Computed values

formula	symmetry	system	theory	remark	result
Ni₂GeSi	Pmc2₁	(010) slab, film 11.2 angstroms in thickness	GGA-PBEsol	doubtful	density of states at the Fermi level 0.579 states/eV per atom
TaNbSb₂	Imm2	(100) slab, film 7.3 angstroms in thickness	LDA	-	density of states at the Fermi level 0.789 states/eV per atom
AlBP2	Cm	(010) surface, 8.3 Å film	GGA-PBEsol	-	density of states at the Fermi level 0.361 states/eV per atom
rock-salt AlAs	Fm-3m	(001) surface, 13.1 Å film	GGA-PBEsol	doubtful	density of states at the Fermi level 0.372 states/eV per atom
NbW₂Mo₂	Fmmm	(010) slab, film 9.0 angstroms in thickness	GGA-PBE	-	density of states at the Fermi level 0.777 states/eV per atom
HfSeTe	P3m1	-	GGA-PBE	-	density of states at the Fermi level 0.216 states/eV per atom; average band velocity magnitude at EF 3.551 10⁵ m/s
MnCo2	P-3m1	(0001) surface, 17.9 Å film	LDA	doubtful	density of states at the Fermi level 1.632 states/eV per atom
WC-type molybdenum mononitride	P6̄m2	-	GGA-PBE	-	density of states at the Fermi level 0.550 states/eV per atom; average band velocity magnitude at EF 6.286 10⁵ m/s
fcc nickel	-	(001) slab, film 15.8 angstroms in thickness	LDA	-	density of states at the Fermi level 1.894 states/eV per atom; spin polarization P close to the Fermi level -82.35 %; largest local magnetic moment (spin contribution) 0.715 Bohr magnetons
Zr2CN	P4/mmm	-	PW91	-	density of states at the Fermi level 0.246 states/eV per atom; average band velocity magnitude at EF 8.090 10⁵ m/s
TiMo	Cmmm	(010) slab, film 11.7 angstroms in thickness	GGA-PBE	-	density of states at the Fermi level 1.170 states/eV per atom
Sn₃SiGeC₃	P3m1	-	vdW-DF2	-	density of states at the Fermi level 0.198 states/eV per atom
NiSi (nickel monosilicide)	Pmmn	(010) slab, film 6.5 angstroms in thickness	PW91	-	density of states at the Fermi level 0.328 states/eV per atom
PbSi₉	R3m	(112̄0) slab, film 4.0 angstroms in thickness	GGA-PBE	-	density of states at the Fermi level 0.239 states/eV per atom
RuCoGa₂	P4/mmm	(110) slab, film 8.2 angstroms in thickness	LDA	-	density of states at the Fermi level 0.948 states/eV per atom
Rh (rhodium metal)	Fm3̄m	-	SCAN	-	density of states at the Fermi level 1.170 states/eV per atom; average band velocity magnitude at EF 6.685 10⁵ m/s
SbGaSe2Te	R3m	sheet, 3 layers	PBEsol+D3	-	density of states at the Fermi level 0.135 states/eV per atom
NiCr₂Te₄	C2/m	-	GGA-PBE	-	density of states at the Fermi level 0.620 states/eV per atom; spin polarization P close to the Fermi level 11.92 %; largest local magnetic moment (spin contribution) 2.839 Bohr magnetons
MnFeP₂Te₆	R3	freestanding sheet, 1 monolayer	rVV10	-	density of states at the Fermi level 0.638 states/eV per atom; spin polarization P close to the Fermi level -31.73 %; largest local magnetic moment (spin contribution) 2.944 Bohr magnetons
AgInTe2	R3m	-	PW91	-	density of states at the Fermi level 0.169 states/eV per atom; average band velocity magnitude at EF 3.877 10⁵ m/s
TaSe₂ (tantalum diselenide)	P6₃/mmc	freestanding sheet, 1 monolayer	GGA-PBE	-	density of states at the Fermi level 0.897 states/eV per atom
MgTiAgTl	-	film with its surfaces parallel to the (110) planes, thickness: approx. 10 Å	GGA-PBE	doubtful	density of states at the Fermi level 0.779 states/eV per atom
LuS	P63/mmc	(10-10) surface, 12.5 Å film	GGA-PBEsol	-	density of states at the Fermi level 0.765 states/eV per atom
bcc tungsten	-	-	AM05	-	density of states at the Fermi level 0.427 states/eV per atom; average band velocity magnitude at EF 8.083 10⁵ m/s
Ti₂NiSn	Ama2	(100) slab, film 4.6 angstroms in thickness	GGA-PBE	-	density of states at the Fermi level 1.461 states/eV per atom
La₃PTe₂	I4/mmm	(110) slab, film 9.5 angstroms in thickness	r²SCAN	doubtful	density of states at the Fermi level 0.339 states/eV per atom
1T-TiSSe	-	freestanding sheet, 2L	GGA-PBEsol	-	density of states at the Fermi level 0.251 states/eV per atom
HgPb2Sn	Cm	-	GGA-PBE	-	density of states at the Fermi level 0.495 states/eV per atom; average band velocity magnitude at EF 10.38 10⁵ m/s
Ta5Nb	P2/m	(100) surface, 8.5 Å film	GGA-PBEsol	-	density of states at the Fermi level 1.370 states/eV per atom
delta′-dititanium nitride	I4₁/amd	-	GGA-PBE	-	density of states at the Fermi level 0.414 states/eV per atom
FeB-type titanium monosilicide	Pnma	(010) slab, film 5.4 angstroms in thickness	WC	-	density of states at the Fermi level 0.534 states/eV per atom
PtNiGeSi	Pmn2₁	(100) slab, film 10.7 angstroms in thickness	GGA-PBEsol	-	density of states at the Fermi level 0.319 states/eV per atom